Calculated properties

orthorhombic Zn3Pd2Sr3 (space group No. 63) was studied in r2SCAN meta-GGA, where its λ at the reflectance dip equals 630 nm and its reflectance at the dip equals 60 %.
orthorhombic RbVO(PO4) (rubidium vanadyl phosphate) (space group No. 19) was studied in r2SCAN+U, where its onset of opposite-spin states below the top of the valence band equals 1.78 eV and its CBM offset between the two spin channels equals 0.67 eV.
hexagonal Cr2GaC (chromium gallium carbide) (space group No. 194) was studied in r2SCAN meta-GGA, where its ε_2^inter(3 eV) equals 14 and its ε_2^inter(5 eV) equals 14.
tetragonal ZnIrW (space group No. 129) was studied in r2SCAN meta-GGA, where its modulus of rigidity equals 104 GPa, its Young modulus equals 270 GPa, its Poisson's ratio ν equals 0.29, its mass per unit volume equals 16.8 g/cm3, its bulk modulus B equals 209 GPa and its elastic anisotropy (universal index) equals 0.64.
monoclinic La6Sb2PTe3 (space group No. 12) was studied in r2SCAN+rVV10, where its DOS-weighted average of E − E_F over occupied Sb 5p states equals -2.35 eV, its phosphorus 3p occupation number per atom equals 3.8, its DOS-weighted average of E − E_F over occupied P 3p states equals -2.69 eV, its tellurium 5s occupation number per atom equals 1.6, its DOS-weighted average of E − E_F over occupied Te 5s states equals -11.93 eV and its tellurium 5p occupation number per atom equals 4.4.
monoclinic MnEuOTe2 (space group No. 12) was studied in r2SCAN meta-GGA, where its oxygen 2p occupation number per atom equals 4.9, its DOS-weighted average of E − E_F over occupied O 2p states equals -4.01 eV, its tellurium 5s occupation number per atom equals 1.8, its DOS-weighted average of E − E_F over occupied Te 5s states equals -11.23 eV, its tellurium 5p occupation number per atom equals 4.4 and its DOS-weighted average of E − E_F over occupied Te 5p states equals -2.75 eV.
Within r2SCAN meta-GGA, orthorhombic Cu2Ni3La (space group No. 65) is found to have a modulus of rigidity of 55.3 GPa, a Young modulus of 145 GPa, a Poisson's ratio ν of 0.32, a mass per unit volume of 8.48 g/cm3, a bulk modulus B of 131 GPa and an elastic anisotropy (universal index) of 0.22.
Within r2SCAN meta-GGA, hexagonal ZnRh3CaSi (space group No. 187) is found to have a density of states at the Fermi level of 0.44 per eV per atom.